HSE06 hybrid DFT gives a neutral Cl interstitial in KTcCl3 (Cc) (40-atom cell) a calculated electronic gap between occupied and empty levels of 1.256 eV, a net μ_spin per cell of 1 μ_B and a highest spin moment of any atom of 0.906 μ_B.

HSE03 predicts that Fe at the Cd position in chalcopyrite CdSnAs₂ (I4̄2d) (1/8 substitution) has a calculated electronic gap between occupied and empty levels of 0.130 eV, a net μ_spin per cell of 4 μ_B and a highest spin moment of any atom of 3.553 μ_B.

DFT (PBEsol) predicts that Ir substituting for Sr (6-fold site) in Sr3SiO5 (P4/ncc) (1 in 12) has a calculated electronic gap between occupied and empty levels of 0.111 eV.

HSE06 hybrid DFT gives UPd₂S₄ (uranium palladium sulfide) (C2/c) a calculated electronic gap between occupied and empty levels of 1.548 eV and a highest spin moment of any atom of 1.886 μ_B.

r2SCAN+D3(BJ)-ATM predicts that ZrSe2 (P63/mmc) has a calculated electronic gap between occupied and empty levels of 0.173 eV.

vdW-DF-cx predicts that Sb at the Ge position in Ba₄GeTeI₂ (P2/m) (1/4 substitution) has a calculated electronic gap between occupied and empty levels of 0.000 eV.

HSE06 hybrid DFT gives Cd at the Ga position (next to 4 Sb) in Ga₇P₂As₂Sb₃ (P1) (1/14 substitution) a calculated electronic gap between occupied and empty levels of 0.000 eV.

DFT (PBEsol) predicts that a neutral Ga-on-As antisite defect (site 2 of 3) in InGa₂As₃ (indium gallium arsenide) (P4̄m2) (24-site supercell) has a calculated electronic gap between occupied and empty levels of 0.000 eV.

B3PW91 predicts that Rh substituting for Sr in rock-salt SrO (Fm-3m) (1 in 27) has a calculated electronic gap between occupied and empty levels of 1.777 eV.

r2SCAN meta-GGA gives Co at the Pt position (site 3 of 3) in PtS (platinum sulfide) (P4₂/m) (dopant: Co, 12.5%) a calculated electronic gap between occupied and empty levels of 0.173 eV.

r2SCAN meta-GGA predicts that the neutral Mn vacancy in Mn₃Sn₂S₂ (manganese tin sulfide) (R3̄m) (28-site supercell) (remark: doubtful: the moment doesn't fit the electron count, so bands are partly filled on this k-mesh) has a calculated electronic gap between occupied and empty levels of 0.000 eV.

HSE06 hybrid DFT predicts that the neutral Sc vacancy (site 2 of 2) in Y₂Sc₃GaN₆ (yttrium scandium gallium nitride) (C2/m) (36-site supercell) has a calculated electronic gap between occupied and empty levels of 0.000 eV.

optB88-vdW gives S at the As position in BaCuAs (barium copper arsenide) (I4₁md) (1/10 substitution) a calculated electronic gap between occupied and empty levels of 0.000 eV.

HSE06 hybrid DFT predicts that Se at the P position in HgAsP (R3m) (1/16 substitution) (remark: doubtful: a missing or small moment may come from starting with too little spin, or none) has a calculated electronic gap between occupied and empty levels of 0.000 eV.

M06-HF predicts that kesterite-type Cu₂ZnSnSe₄ has a calculated electronic gap between occupied and empty levels of 6.150 eV.

r2SCAN meta-GGA gives As at the N position (site 4 of 4) in YSc₆N₇ (yttrium scandium nitride) (Immm) (1/14 substitution) a calculated electronic gap between occupied and empty levels of 0.000 eV.

r2SCAN+D3(BJ)-ATM predicts that Ga substituting for Al (site 1 of 2) in Al2B4N5As (Cm) (1 in 8) (remark: doubtful: the cell isn't fully relaxed) has a calculated electronic gap between occupied and empty levels of 0.100 eV.

DFT-LDA predicts that Ga₆P₅Sb (P3m1) has a calculated electronic gap between occupied and empty levels of 0.000 eV.

optB88-vdW predicts that AgZn₂GaSe₄ (silver zinc gallium selenide) (Pm) has a calculated electronic gap between occupied and empty levels of 0.146 eV.

HSE06+D3(BJ) predicts that MoSTe (P3m1) has a calculated electronic gap between occupied and empty levels of 0.132 eV.

r2SCAN+D3(BJ)-ATM predicts that N at the O position (site 8 of 8) in MgZn₃W₄O₁₆ (magnesium zinc tungsten oxide) (P2) (1/32 substitution) has a calculated electronic gap between occupied and empty levels of 0.989 eV.

HSEsol predicts that Ag substituting for Na (site 1 of 2) in Na2Te2O7 (Imma) (1 in 8) has a calculated electronic gap between occupied and empty levels of 1.118 eV, a net μ_spin per cell of 0.000 μ_B and a highest spin moment of any atom of 0.000 μ_B.

HSE06+D3(BJ) predicts that S at the Se position (6-fold site) in As₄Se₃ (R3̄m) (1/21 substitution) has a calculated electronic gap between occupied and empty levels of 0.019 eV.

TM predicts that the neutral Se vacancy (site 1 of 2) in Sn₅Se₄ (tin selenide) (P2₁/c) (36-site supercell) has a calculated electronic gap between occupied and empty levels of 0.000 eV.

HSE06 hybrid DFT gives Si at the P position in In₅P₂AsSb₂ (Cm) (1/6 substitution) a calculated electronic gap between occupied and empty levels of 0.000 eV.

HSE06 hybrid DFT predicts that Sc₄InGaON₅ (Cm) (distant pair) has a calculated electronic gap between occupied and empty levels of 0.000 eV.

r2SCAN meta-GGA predicts that a neutral Mn-on-Fe antisite defect (next to 2 Mn and 6 Si) in MnFeSi (manganese iron silicide) (P3m1) (36-site supercell) (remark: not the ground state; doubtful) has a calculated electronic gap between occupied and empty levels of 0.000 eV.

mTASK predicts that a neutral Te-on-Sn antisite defect in SnGeSeTe (Pm) (32-site supercell) has a calculated electronic gap between occupied and empty levels of 0.000 eV.

DFT (PBEsol) predicts that RuGa₂ intermetallic (Fddd) has a calculated electronic gap between occupied and empty levels of 0.140 eV.

r2SCAN meta-GGA predicts that Ag substituting for W in WO3 (Pm-3m) (1 in 8) has a calculated electronic gap between occupied and empty levels of 0.000 eV.

HISS gives MgMoF6 (P-31c) a calculated electronic gap between occupied and empty levels of 3.428 eV and a highest spin moment of any atom of 1.312 μ_B.

HSE06 hybrid DFT predicts that C at the Ge position (site 2 of 4) in SnSi₂Ge₃ (P4̄m2) (1/12 substitution) has a calculated electronic gap between occupied and empty levels of 0.155 eV.